r2SCAN meta-GGA gives rhombohedral Ba6CuIr (space group R-3) a site moments (Ir) of 0.03 μB and a site moments (Cu) of -0.04 μB.
r2SCAN+U gives rhombohedral CoF6Np (space group R-3m) a site moments (Co) of 2.64 μB and a site moments (Np) of 2.61 μB.
r2SCAN+U predicts that triclinic B2CeClO4 (space group P-1) has a site moments (Ce) of 0.95 μB.
r2SCAN meta-GGA gives ZrRu2Zn (space group P4/mmm) a site moments (Zr) of -0.05 μB and a site moments (Ru) of 0.31 μB.
r2SCAN+rVV10 predicts that rhombohedral S8TiTl3U3 (space group R-3m) has a site moments (U) of 2.26 μB and a site moments (Ti) of 1.03 μB.
r2SCAN meta-GGA gives MnNi14Ga (space group Amm2) a site moments (Mn) of 3.48 μB and a site moments (Ga) of -0.04 μB.
r2SCAN meta-GGA gives tetragonal CrMo3V4 (space group P4/mmm) a site moments (Cr) of 1.67 μB.
r2SCAN meta-GGA predicts that Sr4Hf3IrO12 (space group P-1) has a site moments (Ir) of 0.47 μB.
r2SCAN meta-GGA gives tetragonal Fe4PtTi5 (space group P4/mmm) a site moments (Pt) of 0.05 μB.
r2SCAN+U gives quadruple perovskite CaCu3Mn4O12 (space group Im-3) a site moments (Cu) of -0.63 μB, a site moments (Mn) of 2.58 μB and a site moments (O) of -0.07 μB.
r2SCAN meta-GGA predicts that Ti2Co3 (space group I4/mmm) has a site moments (Ti) of -0.40 μB.
r2SCAN meta-GGA gives orthorhombic Ge2Mn5 (space group Ibam) a site moments (Ge) of -0.04 μB.